Simulation summary

[transition-state theory on r2SCAN+rVV10] bare W(110), reaction WOCl4 → WOCl3* + Cl* at a full inhibitor layer of aniline (bound by aniline → C6H6N* + ½ H2; 2.7 per nm²), less one molecule per cell,, 1.48 nm² cell, gas at 10 Pa (remark: not checked against measurements; an unconfirmed saddle; with estimated vibrations): log10 of the frequency factor for reaction of the adsorbed molecule in s⁻¹ at 400 °C = 13.2, log10 of the rate constant from the adsorbed state in s⁻¹ at 400 °C = 12.4